Relaxed structures from a DFT study of the reaction N2H4 → NHNH2* + H* (dissociative adsorption) on bare RuO2(110)

They can include metastable forms and reference structures, such as a clean host or a free molecule. Learned potentials proposed many of the starting structures, and made any amorphous part.

A slab (H4N2O72Ru36, net moment 9.9 μB), relaxed in r2SCAN+rVV10 with the first 36 atoms held:
114
Lattice="11.253 0 0 -4.1649 10.4539 0 0 0 22.5" pbc="T T F"
O 0 0 6
O 8.683 1.742 6
O 6.114 3.484 6
O 3.544 5.227 6
O 0.975 6.969 6
O -1.594 8.711 6
O 2.367 0.725 7.229
Ru 4.341 0.871 7.229
Ru 9.967 0.871 7.229
O 6.316 1.017 7.229
O -0.202 2.467 7.229
Ru 1.772 2.613 7.229
Ru 7.398 2.613 7.229
O 3.746 2.759 7.229
O 8.481 4.21 7.229
Ru -0.797 4.356 7.229
Ru 4.829 4.356 7.229
O 1.177 4.501 7.229
O 5.911 5.952 7.229
Ru 2.26 6.098 7.229
Ru 7.886 6.098 7.229
O -1.392 6.244 7.229
O 3.342 7.694 7.229
Ru -0.31 7.84 7.229
Ru 5.316 7.84 7.229
O 7.29 7.986 7.229
O 0.773 9.436 7.229
Ru -2.879 9.582 7.229
Ru 2.747 9.582 7.229
O 4.721 9.728 7.229
O 0 0 8.457
O 8.683 1.742 8.457
O 6.114 3.484 8.457
O 3.544 5.227 8.457
O 0.975 6.969 8.457
O -1.594 8.711 8.457
O 4.348 0.867 9.1
O 1.771 2.614 9.107
O -0.796 4.354 9.107
O 7.879 6.102 9.1
O 5.315 7.841 9.103
O 2.748 9.582 9.103
Ru 3.057 1.743 10.323
Ru 0.487 3.484 10.337
Ru -2.082 5.226 10.323
Ru 6.599 6.97 10.327
Ru 4.031 8.711 10.332
Ru 1.463 10.452 10.327
O 1.976 0.144 10.374
O 6.706 1.597 10.376
Ru 8.679 1.742 10.415
O -0.596 1.886 10.386
O 4.141 3.338 10.375
Ru 6.114 3.484 10.417
O 8.086 3.631 10.376
O 1.571 5.082 10.386
Ru 3.548 5.226 10.416
O 5.522 5.372 10.377
O -1.001 6.825 10.373
Ru 0.973 6.972 10.414
O 2.949 7.114 10.385
O 7.685 8.562 10.374
Ru -1.595 8.711 10.416
O 0.378 8.86 10.375
O 5.114 10.308 10.384
Ru -4.163 10.45 10.413
O 4.338 0.874 11.567
O 1.803 2.589 11.561
O -0.828 4.38 11.561
O 7.89 6.095 11.567
O 5.316 7.84 11.574
O 2.747 9.582 11.574
O 8.647 1.732 12.341
O 3.578 5.234 12.341
O 0.97 7.007 12.337
O -1.596 8.71 12.349
O 7.092 10.413 12.336
O 6.113 3.483 12.353
Ru 4.33 0.878 13.423
O -0.208 2.451 13.396
Ru 1.738 2.632 13.45
Ru -0.765 4.334 13.45
O 1.181 4.516 13.403
Ru 7.897 6.09 13.423
Ru 5.32 7.836 13.427
Ru 2.741 9.585 13.427
O 2.372 0.752 13.635
Ru 9.967 0.862 13.604
O 6.298 1.001 13.637
O 3.722 2.741 13.637
O 8.504 4.226 13.634
O 5.928 5.966 13.636
Ru 2.259 6.105 13.606
O -1.399 6.215 13.636
O 3.355 7.713 13.631
O 7.283 7.961 13.633
O 0.779 9.461 13.633
O 4.707 9.708 13.632
Ru 7.398 2.623 13.675
Ru 4.829 4.344 13.675
Ru -0.32 7.838 13.673
Ru -2.871 9.583 13.674
O 0.018 0.037 14.767
O 8.733 1.789 14.776
O 6.114 3.484 14.806
O 3.496 5.181 14.776
O 0.957 6.932 14.768
O -1.595 8.71 14.804
N 1.155 3.183 15.556
N -0.194 3.767 15.555
H -0.864 3.014 15.736
H 1.822 3.933 15.756
H 1.21 2.469 16.278
H -0.256 4.468 16.288

A slab (H4N2O72Ru36, net moment 10 μB), relaxed in r2SCAN+rVV10 with the first 36 atoms held:
114
Lattice="11.253 0 0 -4.1649 10.4539 0 0 0 22.5" pbc="T T F"
O 0 0 6
O 8.683 1.742 6
O 6.114 3.484 6
O 3.544 5.227 6
O 0.975 6.969 6
O -1.594 8.711 6
O 2.367 0.725 7.229
Ru 4.341 0.871 7.229
Ru 9.967 0.871 7.229
O 6.316 1.017 7.229
O -0.202 2.467 7.229
Ru 1.772 2.613 7.229
Ru 7.398 2.613 7.229
O 3.746 2.759 7.229
O 8.481 4.21 7.229
Ru -0.797 4.356 7.229
Ru 4.829 4.356 7.229
O 1.177 4.501 7.229
O 5.911 5.952 7.229
Ru 2.26 6.098 7.229
Ru 7.886 6.098 7.229
O -1.392 6.244 7.229
O 3.342 7.694 7.229
Ru -0.31 7.84 7.229
Ru 5.316 7.84 7.229
O 7.29 7.986 7.229
O 0.773 9.436 7.229
Ru -2.879 9.582 7.229
Ru 2.747 9.582 7.229
O 4.721 9.728 7.229
O 0 0 8.457
O 8.683 1.742 8.457
O 6.114 3.484 8.457
O 3.544 5.227 8.457
O 0.975 6.969 8.457
O -1.594 8.711 8.457
O 4.342 0.869 9.103
O 1.772 2.612 9.099
O -0.798 4.354 9.103
O 7.883 6.099 9.1
O 5.315 7.84 9.102
O 2.748 9.581 9.101
Ru 3.046 1.749 10.329
Ru 0.499 3.476 10.33
Ru 9.169 5.227 10.319
Ru 6.6 6.969 10.327
Ru 4.031 8.711 10.328
Ru 1.462 10.453 10.321
O 1.973 0.146 10.38
O 6.709 1.596 10.378
Ru 8.683 1.742 10.417
O -0.594 1.885 10.381
O 4.138 3.339 10.377
Ru 6.113 3.483 10.417
O 8.087 3.629 10.38
O 1.572 5.08 10.379
Ru 3.545 5.226 10.419
O 5.519 5.372 10.382
O -1 6.823 10.377
Ru 0.974 6.968 10.416
O 2.948 7.114 10.383
O 7.684 8.564 10.381
Ru -1.595 8.711 10.417
O 0.379 8.856 10.38
O 5.113 10.307 10.381
Ru 7.087 10.452 10.419
O -0.795 4.354 11.545
O 4.338 0.874 11.553
O 1.777 2.616 11.576
O 7.885 6.098 11.567
O 5.315 7.84 11.568
O 2.747 9.582 11.569
O 8.677 1.738 12.347
O 6.111 3.481 12.346
O 3.546 5.224 12.347
O 0.973 6.971 12.344
O -1.595 8.707 12.347
O 7.087 10.447 12.346
Ru 4.347 0.864 13.402
Ru -0.807 4.359 13.396
Ru 7.878 6.1 13.419
Ru 5.313 7.838 13.42
Ru 2.749 9.578 13.421
Ru 1.765 2.614 13.498
O 2.393 0.731 13.605
O 6.305 0.995 13.618
O -0.21 2.492 13.577
O 3.744 2.727 13.621
O 8.488 4.231 13.608
O 1.149 4.492 13.586
O 5.916 5.97 13.619
O -1.412 6.225 13.612
O 3.355 7.707 13.62
O 7.272 7.97 13.622
O 0.787 9.451 13.614
O 4.712 9.707 13.625
Ru 9.967 0.875 13.654
Ru 7.396 2.614 13.667
Ru 4.828 4.345 13.664
Ru 2.253 6.093 13.654
Ru -0.312 7.836 13.667
Ru -2.874 9.581 13.659
O 0.026 0.037 14.787
O 8.693 1.755 14.782
O 6.115 3.484 14.789
O 3.518 5.192 14.783
O 0.966 6.953 14.787
O -1.594 8.707 14.784
N 1.685 2.557 15.626
H 1.496 1.582 15.865
H 2.605 2.796 15.994
H -0.19 3.03 16.082
H 0.846 4.309 16.051
N 0.734 3.348 16.371

A slab (H4N2O72Ru36, net moment 10 μB), relaxed in r2SCAN+rVV10 with the first 36 atoms held:
114
Lattice="11.253 0 0 -4.1649 10.4539 0 0 0 22.5" pbc="T T F"
O 0 0 6
O 8.683 1.742 6
O 6.114 3.484 6
O 3.544 5.227 6
O 0.975 6.969 6
O -1.594 8.711 6
O 2.367 0.725 7.229
Ru 4.341 0.871 7.229
Ru 9.967 0.871 7.229
O 6.316 1.017 7.229
O -0.202 2.467 7.229
Ru 1.772 2.613 7.229
Ru 7.398 2.613 7.229
O 3.746 2.759 7.229
O 8.481 4.21 7.229
Ru -0.797 4.356 7.229
Ru 4.829 4.356 7.229
O 1.177 4.501 7.229
O 5.911 5.952 7.229
Ru 2.26 6.098 7.229
Ru 7.886 6.098 7.229
O -1.392 6.244 7.229
O 3.342 7.694 7.229
Ru -0.31 7.84 7.229
Ru 5.316 7.84 7.229
O 7.29 7.986 7.229
O 0.773 9.436 7.229
Ru -2.879 9.582 7.229
Ru 2.747 9.582 7.229
O 4.721 9.728 7.229
O 0 0 8.457
O 8.683 1.742 8.457
O 6.114 3.484 8.457
O 3.544 5.227 8.457
O 0.975 6.969 8.457
O -1.594 8.711 8.457
O 4.344 0.87 9.1
O 1.772 2.614 9.103
O -0.796 4.357 9.099
O 7.887 6.099 9.103
O 5.315 7.842 9.1
O 2.747 9.583 9.102
Ru 5.627 0.001 10.327
Ru 3.058 1.742 10.32
Ru 0.475 3.495 10.331
Ru -2.069 5.218 10.33
Ru 6.601 6.97 10.32
Ru 4.032 8.712 10.327
Ru 0.001 0.002 10.416
O 1.975 0.145 10.378
O 6.709 1.597 10.383
Ru 8.684 1.742 10.419
O -0.596 1.89 10.377
O 4.14 3.34 10.379
Ru 6.115 3.486 10.415
O 8.09 3.629 10.378
O 1.569 5.083 10.382
Ru 3.545 5.227 10.417
O 5.519 5.373 10.377
O -0.997 6.822 10.381
Ru 0.976 6.971 10.42
O 2.95 7.116 10.382
O 7.684 8.567 10.38
Ru -1.594 8.711 10.417
O 0.38 8.858 10.381
O 5.115 10.308 10.381
O 1.767 2.616 11.549
O 7.89 6.094 11.547
O 4.343 0.87 11.567
O -0.804 4.35 11.581
O 5.316 7.841 11.567
O 2.748 9.584 11.567
O 0.002 0.003 12.346
O 8.689 1.742 12.348
O 6.114 3.487 12.343
O 3.55 5.23 12.346
O 0.977 6.971 12.348
O -1.593 8.715 12.346
Ru 4.351 0.868 13.419
Ru 1.788 2.608 13.397
Ru 7.882 6.103 13.397
Ru 5.315 7.846 13.42
Ru 2.751 9.586 13.419
Ru -0.791 4.356 13.508
O 2.387 0.743 13.614
O 6.312 1 13.615
O -0.167 2.478 13.616
O 3.743 2.739 13.611
O 8.484 4.238 13.597
O 1.189 4.473 13.597
O 5.925 5.975 13.613
O -1.419 6.238 13.606
O 3.352 7.717 13.622
O 7.277 7.97 13.609
O 0.792 9.451 13.62
O 4.71 9.717 13.619
Ru 9.981 0.876 13.663
Ru 7.401 2.624 13.65
Ru 4.834 4.358 13.666
Ru 2.265 6.094 13.659
Ru -0.315 7.841 13.658
Ru -2.879 9.584 13.667
O 0.004 0 14.788
O 8.705 1.777 14.785
O 6.123 3.494 14.783
O 3.55 5.228 14.782
O 0.952 6.933 14.79
O -1.596 8.713 14.782
N -0.647 4.451 15.627
H -0.224 5.361 15.827
H 0.036 3.757 15.926
H 8.991 3.439 16.148
H 8.836 5.054 16.302
N 9.463 4.277 16.493

A slab (H4N2O72Ru36, net moment 9.9 μB), relaxed in r2SCAN+rVV10 with the first 36 atoms held:
114
Lattice="11.253 0 0 -4.1649 10.4539 0 0 0 22.5" pbc="T T F"
O 0 0 6
O 8.683 1.742 6
O 6.114 3.484 6
O 3.544 5.227 6
O 0.975 6.969 6
O -1.594 8.711 6
O 2.367 0.725 7.229
Ru 4.341 0.871 7.229
Ru 9.968 0.871 7.229
O 6.316 1.017 7.229
O -0.202 2.468 7.229
Ru 1.772 2.613 7.229
Ru 7.398 2.613 7.229
O 3.746 2.759 7.229
O 8.481 4.21 7.229
Ru -0.797 4.356 7.229
Ru 4.829 4.356 7.229
O 1.177 4.501 7.229
O 5.911 5.952 7.229
Ru 2.26 6.098 7.229
Ru 7.886 6.098 7.229
O -1.392 6.244 7.229
O 3.342 7.694 7.229
Ru -0.31 7.84 7.229
Ru 5.316 7.84 7.229
O 7.29 7.986 7.229
O 0.773 9.436 7.229
Ru -2.879 9.582 7.229
Ru 2.747 9.582 7.229
O 4.721 9.728 7.229
O 0 0 8.457
O 8.683 1.742 8.457
O 6.114 3.484 8.457
O 3.544 5.227 8.457
O 0.975 6.969 8.457
O -1.594 8.711 8.457
O 4.343 0.87 9.104
O 1.778 2.608 9.101
O -0.799 4.356 9.107
O 7.888 6.097 9.107
O 5.31 7.845 9.101
O 2.745 9.584 9.104
Ru 5.627 0 10.332
Ru 3.058 1.741 10.328
Ru 0.487 3.484 10.324
Ru -2.082 5.227 10.337
Ru 6.602 6.969 10.324
Ru 4.03 8.712 10.328
Ru 0 0 10.417
O 1.973 0.148 10.377
O 6.709 1.597 10.386
Ru 8.685 1.739 10.415
O -0.594 1.886 10.376
O 4.136 3.339 10.375
Ru 6.11 3.485 10.414
O 8.087 3.629 10.386
O 1.572 5.08 10.374
Ru 3.544 5.227 10.415
O 5.517 5.373 10.373
O -0.999 6.825 10.386
Ru 0.979 6.968 10.414
O 2.952 7.114 10.375
O 7.682 8.567 10.375
Ru -1.596 8.715 10.415
O 0.379 8.857 10.385
O 5.116 10.305 10.377
O 4.342 0.871 11.575
O 1.768 2.616 11.568
O -0.764 4.336 11.562
O 7.852 6.117 11.562
O 5.32 7.838 11.568
O 2.747 9.582 11.575
O 8.689 1.706 12.341
O 6.076 3.474 12.337
O 3.545 5.227 12.348
O 1.013 6.979 12.338
O -1.6 8.748 12.34
O 0 0 12.353
Ru 4.337 0.875 13.428
Ru 1.761 2.621 13.424
O 8.469 4.2 13.4
O -1.38 6.254 13.398
Ru 5.328 7.833 13.424
Ru 2.752 9.579 13.428
Ru -0.828 4.38 13.45
Ru 7.916 6.074 13.45
O 2.375 0.747 13.636
O 6.303 0.997 13.631
O -0.195 2.496 13.636
Ru 7.392 2.61 13.606
O 3.726 2.744 13.633
O 1.154 4.486 13.636
O 5.935 5.968 13.636
O 3.363 7.71 13.634
Ru -0.303 7.844 13.605
O 7.284 7.958 13.636
O 0.785 9.457 13.631
O 4.713 9.707 13.636
Ru 9.978 0.875 13.674
Ru 4.826 4.365 13.674
Ru 2.263 6.088 13.674
Ru -2.889 9.579 13.675
O 0.001 -0.001 14.805
O 8.707 1.803 14.776
O 6.141 3.515 14.766
O 3.545 5.226 14.808
O 0.947 6.938 14.765
O -1.619 8.65 14.777
N -1.561 4.71 15.556
N 8.653 5.75 15.556
H 9.239 3.811 15.745
H -2.147 6.649 15.739
H -0.882 4.915 16.285
H 7.976 5.547 16.288

A slab (H4N2O72Ru36, net moment 8.9 μB), relaxed in r2SCAN+rVV10 with the first 36 atoms held:
114
Lattice="11.253 0 0 -4.1649 10.4539 0 0 0 22.5" pbc="T T F"
O 0 0 6
O 8.683 1.742 6
O 6.114 3.484 6
O 3.544 5.227 6
O 0.975 6.969 6
O -1.594 8.711 6
O 2.367 0.725 7.229
Ru 4.341 0.871 7.229
Ru 9.967 0.871 7.229
O 6.316 1.017 7.229
O -0.202 2.467 7.229
Ru 1.772 2.613 7.229
Ru 7.398 2.613 7.229
O 3.746 2.759 7.229
O 8.481 4.21 7.229
Ru -0.797 4.356 7.229
Ru 4.829 4.356 7.229
O 1.177 4.501 7.229
O 5.911 5.952 7.229
Ru 2.26 6.098 7.229
Ru 7.886 6.098 7.229
O -1.392 6.244 7.229
O 3.342 7.694 7.229
Ru -0.31 7.84 7.229
Ru 5.316 7.84 7.229
O 7.29 7.986 7.229
O 0.773 9.436 7.229
Ru -2.879 9.582 7.229
Ru 2.747 9.582 7.229
O 4.721 9.728 7.229
O 0 0 8.457
O 8.683 1.742 8.457
O 6.114 3.484 8.457
O 3.544 5.227 8.457
O 0.975 6.969 8.457
O -1.594 8.711 8.457
O 4.343 0.876 9.105
O 1.774 2.617 9.108
O -0.798 4.362 9.102
O 7.884 6.096 9.104
O 5.315 7.836 9.105
O 2.753 9.577 9.1
Ru 5.626 0.001 10.323
Ru 3.052 1.745 10.342
Ru 0.496 3.481 10.331
Ru -2.081 5.227 10.33
Ru 6.6 6.967 10.334
Ru 4.031 8.709 10.331
Ru 11.249 0.001 10.407
O 1.972 0.148 10.374
O 6.714 1.594 10.376
Ru 8.687 1.741 10.413
O -0.593 1.889 10.369
O 4.141 3.339 10.389
Ru 6.12 3.484 10.411
O 8.095 3.629 10.376
O 1.569 5.084 10.386
Ru 3.544 5.229 10.425
O 5.521 5.371 10.386
O -1.001 6.823 10.377
Ru 0.972 6.971 10.413
O 2.945 7.118 10.383
O 7.679 8.566 10.376
Ru -1.599 8.711 10.407
O 0.376 8.859 10.373
O 5.111 10.306 10.372
O 4.374 0.857 11.56
O 1.752 2.632 11.576
O -0.79 4.353 11.575
O 7.885 6.097 11.578
O 5.316 7.84 11.577
O 2.74 9.587 11.573
O 8.704 1.739 12.346
O 6.171 3.487 12.341
O 3.553 5.273 12.343
O -1.617 8.69 12.328
O 7.053 10.449 12.332
O 0.95 6.986 12.354
O 2.363 0.719 13.375
O 3.77 2.799 13.38
Ru -0.775 4.356 13.428
Ru 7.893 6.097 13.433
Ru 5.311 7.849 13.431
Ru 2.726 9.6 13.43
Ru 4.303 0.907 13.46
Ru 1.818 2.61 13.532
O 8.518 4.227 13.641
Ru 4.871 4.349 13.565
O 1.191 4.502 13.643
O 5.921 5.968 13.63
Ru 2.228 6.133 13.604
O -1.406 6.229 13.629
O 3.342 7.72 13.614
O 7.271 7.965 13.639
O 0.758 9.486 13.643
Ru -2.89 9.588 13.618
O 4.698 9.713 13.628
Ru 9.975 0.879 13.676
O 6.288 1.011 13.657
O -0.159 2.49 13.688
Ru 7.424 2.597 13.686
Ru -0.331 7.87 13.679
O 0.028 0.018 14.783
O 8.698 1.73 14.82
O 6.128 3.438 14.761
O 0.934 7.014 14.765
O -1.614 8.77 14.791
O 3.539 5.2 14.89
N 3.601 1.42 15.514
N 2.394 2.236 15.473
H 3.114 4.554 15.475
H 1.664 1.677 15.914
H 4.345 1.973 15.937
H 3.442 0.581 16.068

A slab (H4N2O72Ru36, net moment 8.9 μB), relaxed in r2SCAN+rVV10 with the first 36 atoms held:
114
Lattice="11.253 0 0 -4.1649 10.4539 0 0 0 22.5" pbc="T T F"
O 0 0 6
O 8.683 1.742 6
O 6.114 3.484 6
O 3.544 5.227 6
O 0.975 6.969 6
O -1.594 8.711 6
O 2.367 0.725 7.229
Ru 4.341 0.871 7.229
Ru 9.968 0.871 7.229
O 6.316 1.017 7.229
O -0.202 2.468 7.229
Ru 1.772 2.613 7.229
Ru 7.398 2.613 7.229
O 3.746 2.759 7.229
O 8.481 4.21 7.229
Ru -0.797 4.356 7.229
Ru 4.829 4.356 7.229
O 1.177 4.501 7.229
O 5.911 5.952 7.229
Ru 2.26 6.098 7.229
Ru 7.886 6.098 7.229
O -1.392 6.244 7.229
O 3.342 7.694 7.229
Ru -0.31 7.84 7.229
Ru 5.316 7.84 7.229
O 7.29 7.986 7.229
O 0.773 9.436 7.229
Ru -2.879 9.582 7.229
Ru 2.747 9.582 7.229
O 4.721 9.728 7.229
O 0 0 8.457
O 8.683 1.742 8.457
O 6.114 3.484 8.457
O 3.544 5.227 8.457
O 0.975 6.969 8.457
O -1.594 8.711 8.457
O 4.348 0.872 9.102
O 1.775 2.616 9.108
O -0.794 4.358 9.106
O 7.879 6.101 9.101
O 5.313 7.837 9.105
O 2.746 9.58 9.105
Ru 5.626 0.001 10.33
Ru 3.05 1.749 10.332
Ru 0.492 3.481 10.341
Ru -2.081 5.226 10.323
Ru 6.599 6.967 10.331
Ru 4.03 8.709 10.334
O 1.975 0.148 10.37
O 6.709 1.595 10.378
Ru 8.685 1.738 10.407
O -0.592 1.886 10.375
O 4.142 3.339 10.386
Ru 6.117 3.482 10.413
O 8.091 3.628 10.374
O 1.57 5.083 10.389
Ru 3.547 5.227 10.425
O 5.523 5.37 10.383
O -1.004 6.827 10.376
Ru 0.972 6.974 10.411
O 2.947 7.116 10.387
O 7.683 8.562 10.372
Ru -1.598 8.714 10.413
O 0.375 8.863 10.376
O 5.116 10.304 10.377
Ru -4.163 10.45 10.407
O 4.337 0.877 11.575
O 1.797 2.601 11.576
O -0.822 4.38 11.56
O 7.892 6.093 11.573
O 5.316 7.84 11.577
O 2.746 9.581 11.578
O 8.671 1.712 12.328
O 3.583 5.252 12.343
O 0.956 7.023 12.342
O -1.606 8.728 12.345
O 7.096 10.418 12.333
O 6.138 3.467 12.354
Ru 4.333 0.892 13.428
O -0.207 2.46 13.374
O 1.205 4.538 13.381
Ru 7.909 6.084 13.43
Ru 5.326 7.838 13.431
Ru 2.742 9.588 13.433
Ru 1.751 2.655 13.532
Ru -0.748 4.332 13.46
Ru 9.976 0.863 13.618
O 6.306 0.999 13.629
O 3.741 2.773 13.643
O 8.532 4.214 13.642
Ru 4.873 4.338 13.604
O 5.935 5.96 13.614
Ru 2.238 6.134 13.565
O 3.353 7.709 13.63
O 7.285 7.958 13.628
O 0.774 9.477 13.641
O 4.708 9.702 13.64
O 2.371 0.773 13.688
Ru 7.434 2.604 13.678
O -1.388 6.214 13.657
Ru -0.336 7.858 13.686
Ru -2.875 9.591 13.676
O 0.007 0.032 14.782
O 8.744 1.745 14.79
O 6.172 3.464 14.765
O 0.925 6.964 14.76
O -1.613 8.72 14.821
O 3.522 5.212 14.89
N 1.19 3.049 15.473
N -0.015 3.869 15.513
H 3.079 4.579 15.477
H 0.939 2.163 15.912
H 0.224 4.765 15.936
H -0.735 3.411 16.068
